Simulation summary

Sc2AlIn3N6 (P2/m) | PET-OMat-S (machine-learned potential) | ΔHf -0.64 eV/atom
BN, 2D sheet | PW91 | ΔHf -1.29 eV/atom
Li4Sr (P63/mmc) | PBEsol (remark: doubtful: it includes the strain energy of another functional's geometry) | ΔHf 0.00 eV/atom
MoPt (P-3m1) | TPSS (remark: doubtful: it includes the strain energy of another functional's geometry) | ΔHf 0.08 eV/atom
hexagonal GaS | PBE+D3(BJ) | ΔHf -0.73 eV/atom; vs experiment: formation enthalpy = -194.1 kJ/mol (298 K)
Nb3AsP2 (Fdd2) | PET-OMat-S (machine-learned potential) | ΔHf -0.86 eV/atom
W4S5Se3 (Pm), Pm order with 35% unlike pairs | SCAN (remark: doubtful: it includes the strain energy of another functional's geometry) | ΔHf -0.71 eV/atom
SrHfO3 (P4/mbm) | LAK (remark: doubtful: it includes the strain energy of another functional's geometry) | ΔHf -3.75 eV/atom; vs experiment: SrHfO3 (monoclinic): formation enthalpy = -1783.6 kJ/mol (298 K)
In4ScSbAs5N (P3m1) | LDA (remark: doubtful: it includes the strain energy of another functional's geometry) | ΔHf -0.08 eV/atom
monoclinic Nb6C5 (C2/m) | PBEsol+SOC (remark: doubtful: it includes the strain energy of another functional's geometry) | ΔHf -0.71 eV/atom
MgCdZn4O6 (P2/m) | MACE-MPA-0 (machine-learned potential) | ΔHf -1.58 eV/atom
CoNi2Cu (P3m1) | MACE-MPA-0 (machine-learned potential) | ΔHf 0.04 eV/atom